monoclinic HfO2 (space group P21/c), As on the Hf site, net spin 1 μB at charge -4 and 0 μB at charge -5 / r2SCAN (remark: it has rearranged away from the named sites; one charge is never the lowest (negative U); the host also self-traps holes; such energies were too low in their lab check) / vertical optical emission energy, defect to valence band, charge -5 before capture: 3.00 eV